{"formula": "rhombohedral ordered Hf0.75Ti0.25S2", "sg": "#166", "xc": "DFT-r2SCAN", "ρ_calc [g/cm^3]": 5.244, "average distance from each atom to its closest neighbor [Å]": 2.489, "a [Å]": 7.285, "c [Å]": 17.36, "average distance from Ti to its 6 nearest neighbors [Å]": 2.455, "average distance from Hf to its 6 nearest neighbors [Å]": 2.536}
{"formula": "tetragonal Mg8Ag8Zn15Ga", "sg": "#119", "xc": "r2SCAN+SOC", "density of states within about 0.4 eV of the Fermi energy [states/eV per atom]": 0.262}